Simulation summary

r²SCAN gives an In atom (neighbours O at 2.06, 2.08, 2.10, 2.19 and 2.20 Å; nearest metal Ga at 3.24 Å; 2.18 Å from the defect) at an O vacancy (charge +2; the missing O was bonded to 4 In; nearest metals In at 2.2 Å, In at 2.4 Å, In at 2.7 Å, In at 2.7 Å and In at 3.3 Å) in indium gallium oxide (amorphous, 3 In per 1 Ga) (remark: such values missed their lab check, which had only other elements; a learned potential made the glass; includes a lasting rearrangement of the glass) a quadrupole coupling C_Q of ¹¹⁵In of 222 MHz and a field-gradient asymmetry η of 0.85. HSE06 on r²SCAN geometries gives an In atom (bonded to 6 O; 3.84 Å from the defect) at an O vacancy holding one H (charge -1; as H on metal; the missing O was bonded to 2 In and 1 Ga; nearest metals Ga at 1.9 Å, In at 2.3 Å, In at 2.5 Å, In at 3.6 Å and Ga at 3.7 Å) in amorphous In-Ga oxide (In:Ga = 1:1) (remark: such values missed their lab check, which had only other elements; a learned potential made the glass; it may ionize in a larger cell; metals trap two of the electrons, and in HSE06 such forms are almost never as stable as charge +1) a quadrupole coupling C_Q of ¹¹⁵In of -257 MHz. LAK on r²SCAN geometries gives an In atom (bonded to 6 O; 2.70 Å from the defect) at interstitial H (charge -1; as a hydroxyl; nearest metals Zn at 2.5 Å, Zn at 2.5 Å, In at 2.7 Å, In at 2.9 Å and Zn at 3.0 Å) in indium zinc oxide (amorphous, 1 In per 2 Zn) (remark: such values missed their lab check, which had only other elements; a learned potential made the glass; it may ionize in a larger cell; metals trap two of the electrons, and in HSE06 such forms are almost never as stable as charge +1; includes a lasting rearrangement of the glass) a quadrupole coupling C_Q of ¹¹⁵In of 286 MHz. r²SCAN predicts that an In atom (bonded to 6 O at 2.10 to 2.41 Å) in amorphous In-Ga-Zn-O (In:Ga:Zn = 3:2:1) (pristine, quenched model 3) (remark: such values missed their lab check, which had only other elements; a learned potential made the glass) has a quadrupole coupling C_Q of ¹¹⁵In of -134 MHz and a field-gradient asymmetry η of 0.75.